Calculated properties

Within DFT-r2SCAN, TiNbN₂ (P4/mmm, #123) (-0.8% biaxial strain in the (001) plane) is found to have a strain normal to the (001) plane of 0.433 %. Within PET-MAD-S 1.6 (machine-learned potential), Sc₂In₃AlN₆ (P3m1, #156) (+3.6% biaxial strain in the (0001) plane, other dimensions held) is found to have an energy relative to the unstrained cell of 43.61 meV/atom and a mean in-plane stress, positive in tension of 15.67 GPa. Within MACE-MPA-0 (machine-learned potential), LaLuH₂O₂S₂ (Pm, #6) (remark: without LO-TO splitting) is found to have a highest zone-center phonon frequency of 3481 cm⁻¹. Within r2SCAN+D3(BJ)-ATM, Zr₄N₂O₅ (I4cm, #108) is found to have a mean electron effective mass of 0.82 electron masses. Within DFT-r2SCAN, Pd₃Zn₈ (C2/m, #12) is found to have a volume of 14 Å³ per atom. Within DFT-r2SCAN, BaTaSbO6 (P312) is found to have a formation energy of -2.7 eV per atom. MgIn₂S₄ (P6₃mc, #186) (+1% uniaxial strain along [1-100]) was studied in HSE06@PBE, where its calculated smallest direct gap equals 1.533 eV. VRuCoNi (Pmmm, #47) (on the lattice of VRuCoPt) was studied in PET-OMat-S (machine-learned potential), where its bulk modulus equals 168 GPa.